According to PBEsol, Ge1 Hg8 (space group I4/mmm) (on the lattice of Au8Ge) has a bulk modulus K of 225 GPa.
At the TASK level, Cr3 Ge1 (space group Fm-3m) shows a density of electronic states g(E) within roughly 0.2 eV on either side of the Fermi level of 0.722 states/eV per atom, a mean Fermi speed of 2.964 10⁵ m/s, a spin polarization near EF of 8.91 % and a maximum local spin moment of 3.252 μB.
At the PBEsol level, Au1 Pd3 Zn1 (space group C2/c) shows a density of electronic states g(E) within roughly 0.2 eV on either side of the Fermi level of 0.468 states/eV per atom.
According to r2SCAN, Co3Cu (space group Pmmn) has a density of electronic states g(E) within roughly 0.4 eV on either side of the Fermi level of 0.697 states/eV per atom, a spin polarization near EF of -61.81 % and a maximum local spin moment of 1.876 μB.
According to PBEsol+DMFT, Cu3 Fe2 Ge1 (space group P6_3/mmc) has a largest local d moment surviving at long times in the paramagnet of 2.407 μB and a max. d-shell μ_inst of 2.655 μB.
At the HSE12 level, Au1 Bi1 O1 Se1 (space group P4/nmm) shows a calculated Eg^dir of 1.257 eV.
At the HSE06+D3 level, C20H16 (space group P-1) (at 1.5 GPa) shows a calculated Eg^dir of 3.716 eV and a harmonic mean of the directional hole effective masses of 2.547 m₀.
At the HLE16 level, Mg2 Pb5 S5 Se2 (space group Cm) (-3% uniaxial strain along [010]) shows an average electron effective mass of 0.38 m₀.